Simulation summary

Ag$_2$Cu$_2$Al(110) surface (No. 107), 6.3-Å-thick slab by PBEsol → surface energy 1.26 J/m²